Task: estimate the rVV10 result for Ca$_{2}$PtRhSi$_{2}$ (space group P$\bar{4}$m2) (1 + 1 superlattice).
Answer: theoretical band gap 0.0 eV

Q: What does HSE06 give for NbMoAs$_{2}$ (space group Imm2) (1 + 1 superlattice)?
A: The transverse speed of sound in a polycrystal is 3.649 km/s and the elastic Debye temperature is 474.4 K.

Task: estimate the SevenNet-0 (machine-learned potential) result for MgMnMo$_{2}$O$_{8}$ (space group P$\bar{1}$) (2 + 2 superlattice) (remark: not the ground state).
Answer: volume 12 Å³ per atom

Q: What does HSE06 give for MgSnSe$_{2}$ (space group P4/mmm) (1 + 1 superlattice)?
A: The theoretical band gap is 0.0 eV.